DD-RSH-CAM gives La on Sb's site in rhombohedral Sb2Te3 (space group R-3m) a shortest La–Te bond length, q = 0 of 3.18 Å and a La off-site displacement, q = 0 of 0.02 Å.